| Crystal | Space group | System | Method | Result | experiment |
|---|---|---|---|---|---|
| (311)-oriented UB12 surface | Fm-3m | - | DFT-r2SCAN | surface energy σ 3.14 J/m² | - |
| ZrRuSe | F-43m | - | a learned potential, on a structure that the potential relaxed and DFT didn't | equilibrium volume V0 from ML force field relaxation only (no DFT relaxation) 18.40 Å^3/atom; formation energy from a machine-learning potential on its own relaxed structure without DFT relaxation -0.710 eV/atom; ML-potential decomposition energy (negative if stable, structure relaxed by the potential and not by DFT) 347 meV/atom | - |
| NaAsSeS | Cc | - | DFT-r2SCAN | ε_elec from r2SCAN 6.79 | - |
| LiCuO2 | C2/m | - | DFT-r2SCAN | calculated density 4.58 g/cc; energy above the convex hull of competing phases 26 meV/atom; energy of cohesion 4.04 eV/atom | - |
| ε1-Cu3Ge | Pmmn | - | r2SCAN, from the Fermi surface | average Drude plasma frequency 7.00 eV | - |
| LiIr2SnSi2 | P6_3/mmc | - | r2SCAN, with independent particles | k_film(193 nm) 2.14; film RI at 193 nm 2.39; thickness needed to block 193 nm light to OD 3 48 nm | - |
| As2Te3 | P2_1/c | - | DFT-HSE06 | calculated VBM–CBM gap 1.10 eV | band gap = 1.0 eV |
| chalcopyrite ZnGeAs2 | I-42d | temperature: 300 | Boltzmann equation in the hybrid HSE06 | mean phonon thermal conductivity at 300 K from Boltzmann transport with the HSE06 hybrid functional 19.30 W/mK; HSE06 Boltzmann-transport lattice thermal conductivity κl along the poorest-conducting direction at 300 K 18.98 W/mK; κL anisotropy (max/min) at 300 K from the HSE06 phonon BTE 1.05; average phonon linewidth as a percentage of frequency at 300 K from a BTE calculation at the HSE06 level 0.68 %; relative coherence contribution to the lattice thermal conductivity at 300 K (BTE, HSE06) 1.27 % | thermal conductivity = 0.11 W/(cm K), or 11 W/(m K) (300 K) |